Computed values

[DD-PBE0 on HSE06 geometries] HfO2 in Pca21, Sc on Hf's site next to Zr on Hf's site, charge 0, spin 1/2, about C1 symmetry, nucleus: O with 3 Hf at 2.02 to 2.21 Å, 2.59 Å from the atom with the most spin (remark: the electron may be partly the host's own): ¹⁷O isotropic hyperfine coupling constant = -12.2 MHz, electron–nuclear dipolar coupling constant T for ¹⁷O (A∥ = A_iso + 2T) = -14.4 MHz, oxygen-17 quadrupole coupling constant (QCC) = 2.04 MHz, atomic spin population (Voronoi partitioning) = 0.083 electrons